Within PBEsol on HSE06 geometries, a lithium–sulfur defect pair (Li_{Al}–S_{N}) in 2H-AlN (charge +2, spin 3/2, about C3v symmetry, nucleus: S with 3 Al at 2.27 Å and 1 Li at 2.30 Å, part of the defect, 2.98 Å from the atom with the most spin) (remark: the ground state is unsure; the isotropic part lacks core polarization) is found to have an A_iso(³³S) of 23.1 MHz and a b(³³S) [A∥ = a + 2b] of 3.22 MHz.

Within PBEsol + defect scattering theory, C at a vacancy of Pt near Pt on Al's site in Pt-Al compound Pt2Al3 (P-3m1, trigonal) (replacing a single Al atom at Wyckoff position 2d) (remark: not checked against measurements; less reliable, as a host atom has left its site) is found to have an orientationally averaged specific residual resistivity (dilute limit) of 57.2 μΩ cm per at.%.

Within rev-vdW-DF2, the reaction iPr-dad* → 2 CH3CH(CH3)NCH* on Al-terminated NiAl(100) (iPr-dad: 1,4-diisopropyl-1,4-diazabutadiene) (remark: this method missed its lab check) is found to have a forward activation barrier from the adsorbed reactant of 0.81 eV and an E_TS relative to the gas-phase reactant of -3.35 eV.

the niobium nitride NbN (Fm-3m, cubic) (pure shear stress on the (110) plane in the [001] direction) was studied in PBEsol (remark: the same calculation in r2SCAN missed its lab check; in r2SCAN the structure is unstable, or nearly so, even before it's strained; another distortion may set in much earlier; the structure may change to another form before the highest stress; earlier instabilities weren't tested), where its ideal shear strength (first maximum of the true stress) equals 61.5 GPa.

Within ωB97M-V/C-PCM//B3LYP-D4, H3PO4 attack on a GaCl2(H2O)-NHGa(OH)2(H2O) cluster representing GaN with Ga–N bond rupture in aqueous medium (3 added explicit waters, c(etchant) = 1 mol/L, via initial addition of the new group to the metal) (remark: this method missed its lab check; the metal has fewer neighbors than in many solids, so may react far more easily than its film; the metal may hold too few waters; ωB97M-V's barriers on metals are below measured ones; forms with a further bridge, which can be much lower, were left out) is found to have a Δ‡G at 25 °C (greatest increase from the reactants or any preceding local minimum) of 49.6 kJ/mol and a log10 of the reaction rate per bond in 1/s from the Eyring equation at 25 °C with 1 M etchant of 4.1.

An O atom (neighbours Ga at 1.81 Å (which has 4 O), Ga at 1.83 Å (5 O), Zn at 2.12 Å (5 O); 2.91 Å from the defect) at an O vacancy holding one H (charge +1; as H on metal; the missing O was bonded to 3 Ga; nearest metals Ga at 1.7 Å, Ga at 2.7 Å, Ga at 2.8 Å, Ga at 3.1 Å and Ga at 3.4 Å) in amorphous Ga-Zn-O with Ga:Zn = 5:1 was studied in r2SCAN (remark: not checked against measurements; a learned potential made the glass; without the cell's charged background, about 0.2 eV higher per unit of positive charge; with the core hole its sign may differ), where its ΔE_B(O 1s, initial state) with respect to the pristine-film O average equals -0.45 eV and its initial-state contribution to the O 1s binding energy shift, referenced to the same atom with no defect present equals -0.36 eV.

Within r²SCAN+rVV10, the CF2 adsorption complex on clean Au(111) (molecular adsorbate, areal density 0.86 nm⁻²) (remark: this method missed its lab check; the real surface's reconstruction is left out) is found to have an adsorption energy E_ads (negative = exothermic) of -1.41 eV.

Within r²SCAN on HSE06 geometries, a boron–carbon defect pair (B_{N}–C_{N}) in h-BN (at the measured lattice, charge 0, spin 1/2, about C1 symmetry, nucleus: B with 2 N at 1.42 Å and 1 B at 1.60 Å, 1.6 Å from the atom with the most spin) (remark: in a test radical the isotropic part was over 25% off the all-electron value) is found to have a ¹¹B Fermi contact term A_iso of 4.61 MHz and a b(¹¹B) (A∥ = a + 2b) of 6.28 MHz.